Simulation summary

CuInSe2 (P3m1, no. 156), neutral H at an interstitial site, 36 atoms per supercell by DFT (PBE) => largest displacement of a host atom 0.315 Å
ordered GaP0.75As0.25 (Amm2, no. 38), neutral P self-interstitial, 32 atoms per supercell by DFT (r2SCAN) => largest displacement of a host atom 0.782 Å
SrCaPBr (P4/mmm, no. 123), neutral Br self-interstitial, 32 atoms per supercell by DFT (PBEsol) => largest displacement of a host atom 2.865 Å
GeBi3SbTe7 (P3m1, no. 156), neutral Te self-interstitial, 36 atoms per supercell by r2SCAN+rVV10 => largest displacement of a host atom 1.083 Å
In2GaSb3 (P3m1, no. 156), neutral Li at an interstitial site, 24 atoms per supercell by DFT (PBEsol) => largest displacement of a host atom 0.112 Å
ThTe2I2 (C2/m, no. 12), neutral Te-site vacancy (site 2 of 2), 30 atoms per supercell by r2SCAN+D3(BJ) => largest displacement of a host atom 1.303 Å
Mg2SiO4 (Fd-3m), neutral O vacancy, 28-atom cell by DFT (PBE) => largest displacement of a host atom 0.082 Å
BaSrTi2O6 (I4mm, no. 107), neutral O self-interstitial, 30 atoms per supercell by DFT (PBEsol) => largest displacement of a host atom 0.745 Å